monoclinic Ba2Pd6AlB (C2/m), neutral hydrogen at an interstitial site, 30-atom cell, from the pure elements / r²SCAN / E_f 0.13 eV
La3PdCu3 (Imm2), neutral Cu-on-La antisite (12-fold site), 35-atom cell, from the pure elements / r2SCAN+D3(BJ)-ATM / E_f 3.10 eV
Sr2Sc2Bi2S (I4/mmm), neutral S vacancy, 35-atom cell, from the pure elements / r²SCAN / E_f 4.01 eV
monoclinic Y2HfZrN4 (P2/m), neutral yttrium antisite on the hafnium site, 32-atom cell, from the pure elements / SevenNet-l3i5 (machine-learned potential) / E_f 0.34 eV